Simulation summary

With r2SCAN meta-GGA, we obtain for an O atom (bonded to 2 In, 1 Ga and 1 Zn; 3.28 Å from the defect) at an O vacancy holding one H (charge +1; as H on metal; the missing O was bonded to 2 In and 2 Ga; nearest metals Ga at 1.8 Å, Ga at 2.1 Å, In at 2.5 Å, In at 2.6 Å and In at 3.6 Å) in amorphous In-Ga-Zn oxide (In:Ga:Zn = 3:2:1) (remark: such values missed their lab check; a learned potential made the glass; the sign means little, as η is near 1) a C_Q(¹⁷O) of 2.39 MHz and an EFG asymmetry parameter η of 0.99. With r2SCAN ΔSCF on r2SCAN+rVV10 geometries, we obtain for a B atom (in BClH3N2; bonded to N and Cl, and to N of the surface) of the adsorbed product of the step N-BCl2* + N2H4 → N-BCl(NHNH2)* + HCl (earlier: BCl3 binds at N-H and loses Cl as HCl) on β-Si3N4(0001) with 6.0 NH2 and 6.0 NH per nm² (coverage 0.67 per nm²) (remark: its lab check passed, but had no case like this; the product may have lower forms) a B 1s BE (vs. E_vac of the adsorbate-free surface, one-point calibration to experiment) of 195.16 eV. Calculations on a N-on-S substitution (N_S) in ordered GeSe0.75S0.25 in P-1 (an ordered alloy) with DD-RSH-CAM (remark: this charge state isn't settled) yield a nearest-neighbor N-Ge distance (charge state +1) of 1.88 Å and a displacement of N from the lattice site in charge state +1 of 0.41 Å. Calculations on interstitial H in amorphous In-Ge oxide (In:Ge = 5:1) (mean over samples) with DD-PBE0 (remark: a learned potential made the glass; the activation energy is too high, to judge by measurements on In-Ga-Zn oxides) yield a migration energy for long-range transport measured from the global-minimum site, charge state +1 of 1.20 eV. With binary-encounter-Bethe (BEB) theory on G0W0 levels//ωB97X-D3(BJ), we obtain for gaseous norbornadiene (name: bicyclo[2.2.1]hepta-2,5-diene) (remark: not checked against measurements) a total ionization cross section at an incident electron energy of 70 eV of 17.5 Å², a total ionization cross section at an incident electron energy of 100 eV of 16.9 Å², a total ionization cross section at an incident electron energy of 200 eV of 13.2 Å², a total ionization cross section at an incident electron energy of 500 eV of 7.70 Å² and a total ionization cross section at an incident electron energy of 1000 eV of 4.65 Å². With RPBE//rev-vdW-DF2, we obtain for the reaction CHN(CH)CHCHN* → CHN(C)CHCHN* + H* on Co/Si-terminated CoSi2(110) an activation barrier relative to the adsorbed reactant of 0.98 eV. Calculations on structurally amorphous Sc2Al (melt-quenched) with r2SCAN on PBEsol geometries (remark: a learned potential made the glass) yield a D(E_F) of 1.0 states/(eV atom) and a ΔE relative to the P63/mmc crystal of 0.171 eV per atom. With rev-vdW-DF2//r2SCAN+rVV10, we obtain for the removal of one surface atom as H2O(g) on clean (110) surface of rutile-phase GeO2 following HCl adsorption to a coverage of 1.9 molecules/nm² (1.07 nm² cell) (remark: not checked against measurements; an upper bound; sensitive to the slab's thickness) a lowest-energy removal cost among the sites examined, any ligands taken off the surface of 3.91 eV. With rev-vdW-DF2//r2SCAN+rVV10, we obtain for the reaction SiH3* → SiH2* + H* (decomposition of an adsorbed fragment; the group's H moves to a surface Ge atom that is three or more bonds from its site, and its Si atom bonds to a surface Ge atom that is two bonds from its site) at the two atoms of one dimer (Ge-SiH3 and Ge-H) on otherwise clean Ge(001)-2x1 strained in plane by +1.5% (2.64 nm² cell) (remark: r2SCAN+rVV10 missed its lab check on barriers; a lower path may exist; other bonds change too; the products lie above the transition state; the saddle covers only part of the step) a ΔE‡ of 1.26 eV. With transition-state theory with Eckart tunneling on ωB97M-V//ωB97X-D3(BJ), we obtain for the gas-phase protolysis Rh(EtCp)(chd) + HCOOH → Rh(HCOO)(chd) + EtCpH (EtCpH: 1-ethylcyclopentadiene, chd: 1,3-cyclohexadiene) (remark: this method missed its lab check on rates) a log₁₀ reaction probability per collision (100 °C, high-pressure limit) of -21.7, a log₁₀ reaction probability per collision (200 °C, high-pressure limit) of -18.4, a log₁₀ reaction probability per collision (300 °C, high-pressure limit) of -16.2 and a log₁₀ reaction probability per collision (400 °C, high-pressure limit) of -14.6. Calculations on an individual Cr atom on the (111) surface of Pd with transition-state theory on PBEsol (remark: the same calculation in r2SCAN+rVV10 missed its lab check on barriers; only a scale, as the barrier is under 3 kT) yield a site-to-site jump frequency per path along the easiest direction at 100 °C of 1.9e+11 s⁻¹, a site-to-site jump frequency per path along the easiest direction at 250 °C of 3.9e+11 s⁻¹ and a site-to-site jump frequency per path along the easiest direction at 400 °C of 5.7e+11 s⁻¹. With r2SCAN meta-GGA, we obtain for an In atom (bonded to 6 O; 3.12 Å from the defect) at interstitial H (charge +1; as a hydroxyl; nearest metals In at 2.5 Å, In at 2.5 Å, Ga at 2.5 Å, Ga at 2.5 Å and In at 2.9 Å) in amorphous In-Ga-Zn oxide (In:Ga:Zn = 2:1:1) (remark: not checked against measurements; a learned potential made the glass; without the cell's charged background, about 0.2 eV higher per unit of positive charge; with the core hole its sign may differ) an initial-state ΔBE(In 1s) vs. the In mean in the defect-free film of 0.29 eV and a change in the atom's initial-state In 1s binding energy on introducing the defect of 0.07 eV. With RPBE on r2SCAN geometries, we obtain for Ga diffusing by the vacancy mechanism in CNb in Fm-3m (on Nb's site, paired with a vacancy of Nb) (remark: not checked against measurements; the ideal crystal is unstable in this method; activation energies built on it missed their lab check) an activation energy for migration in three dimensions of 4.12 eV and an energy of the highest solute–vacancy exchange transition state above the lowest-energy solute–vacancy pair of 0.73 eV. Calculations on an O atom (of a hydroxyl; neighbours Ga at 1.98 Å (which has 5 O), In at 2.03 Å (4 O); H at 0.990 Å; 0.99 Å from the defect) at interstitial H (charge +1; as a hydroxyl; nearest metals In at 2.4 Å, Ga at 2.4 Å, Ga at 2.5 Å, In at 2.6 Å and In at 3.8 Å) in amorphous In-Ga oxide (In:Ga = 1:1) with r2SCAN meta-GGA (remark: such values missed their lab check; a learned potential made the glass) yield a C_Q(¹⁷O) of 6.59 MHz and an EFG asymmetry parameter η of 0.30. With rev-vdW-DF2//r2SCAN+rVV10, we obtain for the reaction BH3 → BH2* + H* (dissociative adsorption) on bare cubic TaN(100), distorted (1.54 nm² cell) (remark: r2SCAN+rVV10 missed its lab check on barriers; its electronic state is in doubt; the ideal slab's distortion is peculiar to this cell) an energy barrier measured from the adsorbed state of 0.84 eV and an apparent barrier referenced to separated reactants of -1.76 eV. With r2SCAN meta-GGA, we obtain for P bound to the Ir vacancy in IrSi in Pnma (P next to 5 Ir, one Si atom moved from its own site to a site of Ir, including the vacancy's formation, P taken from PH3 with release of H2, removed Ir referred to the pure element) (remark: not checked against measurements) a solution energy without ZPE correction of 1.98 eV and a ZPE-corrected solution energy of 1.80 eV.